Calculated properties

Crystal & Space group & Case & Functional & Mean density of states in a window of roughly ±0.2 eV centred on E$_F$ [states/eV per atom] \\
\hline
yttrium hypocarbide electride & - & (10$\bar{1}$1) facet, 12.2 Å thick film & WC & 1.018 \\
ruthenium palladium arsenide (RuPdAs) & F$\bar{4}$3m, no. 216 & (110) facet, 6.1 Å thick film & r²SCAN+SOC & 0.775 \\
cobalt nickel silicide (CoNiSi$_2$) & Pmc2$_1$, no. 26 & (010) facet, 11.5 Å thick film & r²SCAN & 0.428 \\
Zr-Ga-Al compound ZrGa$_2$Al$_3$ & C2/c, no. 15 & (001) facet, 15.6 Å thick film & r²SCAN+SOC & 0.266 \\